Calculated properties

- PtSe2, Bi replacing Pt in a sheet, x_Bi = 8.33%: DFT-PBE workfunction 4.95 eV
- AgCuNiSn (space group No. 216), (110)-oriented surface, t_film = 4.4 Å: DFT-PBEsol workfunction 4.35 eV
- FeNiB2 (space group No. 11), (010)-oriented surface, t_film = 9.0 Å: DFT-PBEsol workfunction 5.30 eV
- PtNiGe2 (space group Pmn21), (100) surface, 3.6 Å film: DFT-PBEsol (remark: doubtful) workfunction 4.91 eV
- rutile VO2 (space group P42/mnm), (100) surface, 4.5 Å film: DFT (r2SCAN) workfunction 5.26 eV; vs experimental value: VO2 (P21/c): work function 4.81 eV
- YRe2 (space group P63/mmc), (10-10) surface, 14.1 Å film: AM05 workfunction 2.51 eV
- hexagonal MoP, (11-20)-oriented surface, t_film = 4.9 Å: rev-vdW-DF2 workfunction 5.03 eV
- C54 TiSi2 (space group Fddd), (001) surface, 6.3 Å film: PW91 workfunction 3.77 eV; vs experimental value: TiSi2 (Fddd): work function 4.1 eV
- γ-TiAl (space group No. 123), (110)-oriented surface, t_film = 8.0 Å: DFT (r2SCAN) workfunction 4.11 eV
- Ge3C (space group P3m1), (11-20) surface, 9.1 Å film: DFT (LDA) workfunction 4.30 eV
- Ti2ZnSi (space group Pmmm), (110) surface, 4.5 Å film: DFT-PBEsol workfunction 4.60 eV
- RhBi, (10-10) film, about 7 Å thick: RPBE workfunction 3.98 eV
- ZnSiCS (space group No. 160), free-standing 2D crystal, N = 2 layers: DFT (LDA) (remark: doubtful) workfunction 4.36 eV
- CoNiGeSi (space group No. 11), (010)-oriented surface, t_film = 9.8 Å: DFT (LDA) workfunction 4.63 eV
- NiAl6 (space group R-3m), (11-20) surface, 5.6 Å film: DFT (r2SCAN) workfunction 4.27 eV
- Ni, (001)-oriented film, approx. thickness 9 Å, Fe instead of the outermost Ni: DFT-PBEsol workfunction 4.81 eV
- hcp Hf (space group No. 194), (11-20)-oriented surface, t_film = 6.4 Å: DFT (r2SCAN) workfunction 3.10 eV; vs experimental value: Hf (hcp, P63/mmc): work function 3.9 eV (photoemission)
- Mn2P2Se5S, sheet: DFT-PBEsol (remark: not the ground state) workfunction 4.79 eV
- ordered W0.5Mo0.5Si2 (space group No. 65), (100)-oriented surface, t_film = 9.1 Å: DFT-PBE workfunction 4.28 eV
- B2 NiMn (space group Pm-3m), (110) surface, 16.3 Å film: DFT-PBEsol workfunction 4.72 eV
- ordered NbAs0.5P0.5 (space group No. 44), (010)-oriented surface, t_film = 6.8 Å: optB88-vdW workfunction 4.86 eV
- B11 TiAg, (100)-oriented surface, t_film = 5.8 Å: DFT-PBE workfunction 3.62 eV
- NaCl-type CrTe, (001)-oriented surface, t_film = 14.3 Å: BLYP workfunction 3.86 eV
- Mn3Ir (space group No. 194), (0001)-oriented surface, t_film = 8.0 Å: DFT-PBEsol (remark: doubtful) workfunction 5.11 eV